DFT results

- HfSiO<sub>4</sub> in I4<sub>1</sub>/amd, silicon-on-hafnium antisite next to an aluminum substitutional on silicon, charge -2, spin 1/2, about C1 symmetry, nucleus: O with 2 Si at 1.65 to 1.77 Å and 1 Hf at 2.25 Å, 1.77 Å from the atom with the most spin: HSE06 hybrid DFT smallest-magnitude principal value of the ¹⁷O hyperfine tensor -11.3 MHz, principal component of A(¹⁷O) with the second-largest magnitude -11.5 MHz, ¹⁷O HFC principal value A<sub>ii</sub> (greatest in magnitude) -29.0 MHz, core contribution to the ¹⁷O Fermi contact term 4.21 MHz
- HfZrO<sub>4</sub> in Pc, oxygen vacancy defect next to a silicon substitutional on hafnium, polar orthorhombic phase, Hf and Zr in alternate (001) planes, charge +1, spin 1/2, on the O site with 2 Hf and 2 Zr at a mean 2.19 Å, about C1 symmetry, nucleus: O with 2 Zr at 2.05 to 2.10 Å and 1 Hf at 2.14 Å, 5.09 Å from the atom with the most spin: HSE06 hybrid DFT (remark: this charge is never the stable one) smallest-magnitude principal value of the ¹⁷O hyperfine tensor -6.71 MHz, principal component of A(¹⁷O) with the second-largest magnitude -6.77 MHz, ¹⁷O HFC principal value A<sub>ii</sub> (greatest in magnitude) -12.7 MHz, core contribution to the ¹⁷O Fermi contact term 1.32 MHz